{"compound": "monoclinic Y2Co2Zn", "space_group": "C2/c, no. 15", "method": "r²SCAN", "magnetization M [μB per atom]": 0.0}
{"compound": "monoclinic Ba2CoF6", "space_group": "C2/m, no. 12", "method": "r²SCAN+U", "magnetization M [μB per atom]": 0.0}
{"compound": "triclinic KWF6", "space_group": "P-1, no. 2", "method": "r²SCAN+U", "magnetization M [μB per atom]": 0.1}
{"compound": "monoclinic Ba6PdP2N", "space_group": "P21/c, no. 14", "method": "r²SCAN+rVV10", "magnetization M [μB per atom]": 0.1}
{"compound": "orthorhombic CuGeO3", "space_group": "Pmma, no. 51", "method": "r²SCAN+rVV10", "magnetization M [μB per atom]": 0.0}
{"compound": "InCr2V2Te8", "space_group": "Imm2", "method": "r²SCAN+rVV10", "magnetization M [μB per atom]": 0.7}
{"compound": "monoclinic Tl5USe4", "space_group": "C2/m, no. 12", "method": "r²SCAN+rVV10", "magnetization M [μB per atom]": 0.0}
{"compound": "monoclinic Sc5NpN6", "space_group": "C2/m, no. 12", "method": "r²SCAN", "magnetization M [μB per atom]": 0.0}